Within PBEsol on HSE06 geometries, an iridium dopant on a hafnium site in monoclinic HfO₂ (space group P2₁/c) (charge +2, spin 3/2, about C1 symmetry, nucleus: Hf with 7 O at 2.03 to 2.23 Å, 3.21 Å from the atom with the most spin) (remark: the ground state is unsure) is found to have a net spin within the atom's Voronoi cell of 0.003 electrons.